{"formula": "Zn2Ni3O8", "sg": "C2/m", "xc": "DFT-HSE06", "remark": "with a line 99% as strong at 619 cm⁻¹", "frequency of the strongest infrared line in HSE06 [cm⁻¹]": 584}
{"formula": "Cu3Ti2O6", "sg": "C2/m", "xc": "DFT-HSE06", "frequency of the strongest infrared line in HSE06 [cm⁻¹]": 228, "strength of the strongest infrared line in HSE06 [km/mol per formula unit]": 4510, "strength per volume of all the infrared lines in HSE06 [km/mol per Å³]": 76.83, "share of the strongest infrared line in the strength of all, in HSE06 [%]": 42, "highest vibration at Γ, without the longitudinal shift, in HSE06 [cm⁻¹]": 753}
{"formula": "K2FeGeO4", "sg": "I-4", "xc": "DFT-HSE06", "frequency of the strongest infrared line in HSE06 [cm⁻¹]": 710, "strength of the strongest infrared line in HSE06 [km/mol per formula unit]": 1277, "strength per volume of all the infrared lines in HSE06 [km/mol per Å³]": 32.65, "share of the strongest infrared line in the strength of all, in HSE06 [%]": 32, "highest vibration at Γ, without the longitudinal shift, in HSE06 [cm⁻¹]": 780}
{"formula": "Sc6TeO12", "sg": "R-3", "xc": "DFT-HSE06", "remark": "with a line 93% as strong at 427 cm⁻¹", "frequency of the strongest infrared line in HSE06 [cm⁻¹]": 374}
{"formula": "InSCl", "sg": "Pbca", "xc": "HSE06+D3", "remark": "relaxed again to a c axis 23% shorter than its try's, with a line 91% as strong at 313 cm⁻¹", "frequency of the strongest infrared line in HSE06 [cm⁻¹]": 295}